a Ge dangling bond (backed by three Ge) near the interface of GeO2 on Ge(001) (1.5 Å into the Ge from interface 2, total charge 0, reaction: Ge• + HF → Ge-F + H) was studied in RPBE (remark: one path at one site in one model; the released atom ends up bonded, not free; not checked against measurements), where its initial-state energy relative to the isolated neutral dangling bond and gas-phase HF equals 0.31 eV, its transition-state energy, ETS, with the bare neutral dangling bond and HF in the gas phase as the energy zero equals 1.72 eV and its FS energy referenced to the separated reactants, neutral dangling bond and gas-phase HF equals 1.40 eV. Within HISS, a Ge2O≡Si• center near the interface of HfO2/SiO2 with Si0.75Ge0.25(001) coherently strained to Si (0.4 Å into the Si0.75Ge0.25 from interface 4, the lower (001) face of Si0.75Ge0.25 against SiO2, total charge 0, reaction: Si• + HF → Si-F + H) (remark: one path at one site in one model; the molecule starts bonded to another atom; the released atom ends up bonded, not free; an end point may not be fully relaxed; the path dips below its start; not checked against measurements) is found to have an initial-state energy relative to the isolated neutral dangling bond and gas-phase HF of -0.66 eV. Within HSE06, a Si dangling bond (backed by two Si and one Ge, a model of the Pb1 centre) near the interface of SiO2 layer on Si0.5Ge0.5(001) strained to match silicon in-plane (1.0 Å into the Si0.5Ge0.5 from interface 1, total charge 0, reaction: Si• + HF → Si-F + H) (remark: one path at one site in one model; the released atom ends up bonded, not free; not checked against measurements) is found to have an initial-state energy relative to the isolated neutral dangling bond and gas-phase HF of -0.11 eV and a FS energy referenced to the separated reactants, neutral dangling bond and gas-phase HF of 0.18 eV. a Si dangling bond (backed by three Si) near the interface of HfSiO4 on Si(001) (0.5 Å into the Si from interface 2, the lower (001) face of Si against HfSiO4, total charge 0, reaction: Si• + HF → Si-F + H) was studied in r2SCAN+rVV10 (remark: one path at one site in one model; the released atom ends up bonded, not free; not checked against measurements), where its initial-state energy relative to the isolated neutral dangling bond and gas-phase HF equals -0.58 eV, its transition-state energy, ETS, with the bare neutral dangling bond and HF in the gas phase as the energy zero equals 0.86 eV and its FS energy referenced to the separated reactants, neutral dangling bond and gas-phase HF equals -0.83 eV.